DFT results

Li₂CdSiS₃Te (space group Cm) / r2SCAN meta-GGA / theoretical VBM–CBM gap 2.10 eV
lead monosulfide (space group P6₃mc), (0001) plane strained biaxially by -1% / r2SCAN0 / theoretical VBM–CBM gap 1.74 eV; vs experiment: unstrained PbS (cubic, Fm-3m): band gap = 0.41 eV (298 K)
Cr₃Al₄ (space group I4/mmm), (001) plane strained biaxially by -2.4% / SCAN+rVV10 / theoretical VBM–CBM gap 0.00 eV
FePt₂Ga (space group I4/mmm), [001] axis strained by +2%, remaining dimensions unchanged / GGA-PBEsol / theoretical VBM–CBM gap 0.00 eV
HfBr₂I₂ (space group Cmmm) / r2SCAN+D3(BJ) / theoretical VBM–CBM gap 1.39 eV
CrBi₄Te₇ (space group C2/m), (010) plane strained biaxially by -0.8% / r2SCAN meta-GGA / theoretical VBM–CBM gap 0.00 eV
Cd₄SSe₂Te (space group P4̄m2), uniaxial [001] strain of +1% / mBEEF / theoretical VBM–CBM gap 1.06 eV
YAu₄Li₂ (space group I4/mmm), in the YAu₄Ag₂ lattice / r2SCAN meta-GGA / theoretical VBM–CBM gap 0.00 eV